Ba3SrNb2O9 (space group P-3m1), (0001) surface, ending in half a plane of Sr over BaO3, from the bulk band edges / hybrid DFT (HSE06) / ionization energy 3.42 eV
Y4C7 (space group P21/c), (100) surface, ending in C over C (out of YC), Y (out of YC), C, 2 Y, C, C (out of YC), Y (out of YC) and 2 C, from the bulk band edges / DFT (r2SCAN) / ionization energy 3.88 eV
orthorhombic TiGd2O5 (space group No. 62), (001) slab, O termination above Gd, from the bulk band edges / DFT (r2SCAN) / ionization energy 5.85 eV
monoclinic Mn3KCs2F12 (space group No. 15), (111) slab, F (out of CsF2) termination above F (out of CsF2) and 2 F, from the bulk band edges / hybrid DFT (HSE06) / ionization energy 7.64 eV
tetragonal ordered CuGa0.5Al0.5Se2 (space group No. 121), (103) slab, half a layer of Cu termination above Se and Al, from the bulk band edges / DFT (r2SCAN) / ionization energy 5.00 eV
ordered inverse spinel TiMg2O4, (100) slab, Mg3TiO4 termination above 2 O and 2 Mg, from the bulk band edges / hybrid DFT (HSE06) / ionization energy 7.88 eV
monoclinic Bi3SbS6 (space group No. 11), (10-1) slab, S termination above Bi, from the bulk band edges / hybrid DFT (HSE06) / ionization energy 5.87 eV
CaPdPt2O6 (space group Cmmm), (131) surface, ending in O over PdPt, from the bulk band edges / DFT (r2SCAN) / ionization energy 4.91 eV
monoclinic ordered AgBSe1.5S0.5 (space group No. 5), (210) slab, S termination above Ag, from the bulk band edges / hybrid DFT (HSE06) / ionization energy 5.86 eV
tetragonal InCu2O4 (space group No. 88), (211) slab, Cu termination above O, from the bulk band edges / DFT (r2SCAN) / ionization energy 5.70 eV
monoclinic HfO2 (space group No. 14), (001) slab, O termination above O and Hf, from the bulk band edges / hybrid DFT (HSE06) / ionization energy 8.37 eV
Bi3TaO7 (space group C2221), (001) surface, ending in Bi2O3 over O, from the bulk band edges / hybrid DFT (HSE06) / ionization energy 5.19 eV
CrTaF6 (space group I4/mmm), (101) surface, ending in Cr over 2 F, from the bulk band edges / hybrid DFT (HSE06) / ionization energy 5.12 eV
tetragonal In3Ru (space group No. 136), (001) slab, half a layer of In termination above RuIn, from the bulk band edges / DFT (r2SCAN) / ionization energy 4.45 eV
tetragonal V4CaO9 (space group No. 85), (001) slab, Ca termination above 4 O and 4 V, from the bulk band edges / hybrid DFT (HSE06) / ionization energy 5.37 eV
monoclinic FeCaO2Cl (space group No. 12), (10-1) slab, Cl termination above FeO2, from the bulk band edges / r2SCAN+U / ionization energy 6.35 eV